Simulation summary

Within LDA, ordered Hf0.75Ti0.25Se2 (space group #164) is found to have a density of states within about 0.4 eV of the Fermi level of 0.224 states/eV per atom.
Within LDA, a two-dimensional crystal of Bi2Pb2S5 (space group #164) (number of layers: 1) is found to have an electron affinity of 5.53 eV.